Relaxed structures from a DFT study of Sn on Hf's site next to Ti on Hf's site in HfO2 (P21/c)

They can include metastable forms, forms that only their symmetry keeps from distorting, and reference structures, such as a clean host or a free molecule. Many lattices were held, and may come from another functional. Learned potentials proposed many of the starting structures, and made any amorphous part.

A supercell with the defect (46 Hf, 96 O, 1 Sn and 1 Ti atoms, charge -1, net moment 1 μB), relaxed in HSE06:
144
Lattice="-4.2489 10.3633 -5.2169 4.2489 10.3633 5.2169 11.0918 -5.1816 -5.2374" pbc="T T T"
Sn 7.805 5.346 -8.839
O 6.196 6.476 -7.997
O 6.661 3.84 -7.719
O 6.647 9.009 -7.731
O 8.487 0.875 -7.047
O 3.378 6.062 -7.043
O 8.519 6.079 -7.026
O 8.487 11.244 -7.046
Hf 5.085 4.967 -6.755
Hf 5.09 10.141 -6.764
Hf 7.345 2.386 -6.302
Hf 7.336 7.544 -6.324
Hf 2.19 7.557 -6.307
O 9.005 -1.7 -6.033
O 3.907 3.47 -6.022
O 9.039 3.469 -6.017
O 3.907 8.645 -6.031
O -1.205 8.658 -6.007
O 9.02 8.666 -6.021
O 10.793 -3.856 -5.435
O 10.853 1.256 -5.355
O 5.743 6.444 -5.365
O 5.747 11.628 -5.352
O 10.86 11.649 -5.356
O 5.75 1.261 -5.342
O 0.631 6.432 -5.338
O 10.847 6.452 -5.325
O 0.62 11.612 -5.339
O 6.214 3.931 -5.108
O 1.112 9.103 -5.12
O 6.212 9.119 -5.117
O 8.059 1.716 -4.426
O 2.942 6.892 -4.43
O 8.037 6.915 -4.42
O -2.213 12.055 -4.438
O 2.935 12.075 -4.427
O 8.057 12.086 -4.437
Hf 9.783 -2.391 -4.17
Hf 9.776 2.829 -4.169
Hf 4.655 7.995 -4.15
Hf 9.777 7.978 -4.157
Hf 4.658 2.804 -4.144
Hf -0.445 7.997 -4.119
Hf -0.484 13.147 -4.124
Hf 4.644 13.165 -4.147
Hf 9.769 13.183 -4.148
Hf 6.883 0.215 -3.705
Hf 11.986 0.222 -3.716
Hf 1.759 5.398 -3.692
Hf 6.875 5.403 -3.702
Hf 11.967 5.397 -3.737
Hf 1.735 10.568 -3.675
Hf 6.883 10.58 -3.71
Hf 11.987 10.589 -3.712
Hf 6.871 15.764 -3.702
O 8.593 -0.879 -3.425
O 3.468 4.296 -3.408
O 8.581 4.31 -3.409
O -1.578 9.483 -3.375
O 3.482 9.49 -3.419
O 8.595 9.497 -3.419
O 3.471 14.673 -3.414
O 8.579 14.66 -3.41
O 5.311 1.331 -2.733
O 10.432 1.333 -2.741
O 0.19 6.509 -2.725
O 5.307 6.516 -2.738
O 10.407 6.515 -2.73
O 0.206 11.71 -2.731
O 5.317 11.697 -2.742
O 10.425 11.703 -2.742
O 5.31 16.879 -2.73
O 5.783 -1.337 -2.509
O 0.662 3.844 -2.505
O 5.778 3.845 -2.495
O 10.896 3.852 -2.506
O 0.713 9.017 -2.519
O 5.792 9.027 -2.504
O 10.902 9.029 -2.512
O 0.662 14.214 -2.492
O 5.78 14.212 -2.502
O 2.508 0.877 -1.831
O 7.62 0.871 -1.822
O 2.498 6.056 -1.815
O 7.613 6.054 -1.815
O 12.715 6.061 -1.844
O 2.519 11.24 -1.817
O 7.624 11.242 -1.825
O 2.502 16.43 -1.815
Hf 4.219 -0.217 -1.533
Hf -0.891 4.965 -1.525
Hf 4.202 4.954 -1.524
Hf 9.332 4.965 -1.538
Ti -0.896 10.124 -1.539
Hf 4.219 10.143 -1.54
Hf 9.34 10.152 -1.543
Hf -0.889 15.334 -1.524
Hf 4.209 15.321 -1.529
Hf 1.308 2.36 -1.098
Hf 6.437 2.367 -1.082
Hf 11.561 2.378 -1.103
Hf 1.309 7.584 -1.09
Hf 6.438 7.553 -1.091
Hf 11.552 7.556 -1.1
Hf 1.292 12.702 -1.091
Hf 6.443 12.737 -1.096
Hf 1.339 17.932 -1.08
O 3.027 3.457 -0.79
O 8.15 3.465 -0.804
O 13.289 3.469 -0.815
O 3.054 8.64 -0.805
O 8.154 8.649 -0.81
O 3.028 13.827 -0.81
O 4.877 6.429 -0.122
O 9.984 6.438 -0.124
O 4.884 11.618 -0.137
O 0.238 3.939 0.11
O 5.337 3.912 0.118
O 10.466 3.928 0.103
O 0.267 9.084 0.129
O 5.354 9.102 0.113
O 10.461 9.108 0.1
O 0.238 14.307 0.115
O 5.35 14.285 0.104
O 0.245 19.543 0.15
O 2.077 6.893 0.797
O 7.183 6.895 0.792
O 12.295 6.895 0.779
O 2.078 12.069 0.787
O 7.194 12.073 0.78
O 2.071 17.274 0.803
Hf 3.777 7.995 1.083
Hf 8.898 7.988 1.07
Hf 3.774 13.172 1.062
Hf 5.997 5.392 1.52
Hf 6.01 10.579 1.512
O 2.601 4.297 1.82
O 2.611 9.498 1.801
O 7.72 9.48 1.805
O 2.606 14.672 1.805
O 4.444 6.518 2.488
O 4.45 11.694 2.459
O 4.916 9.033 2.734
Hf 3.346 10.178 3.687
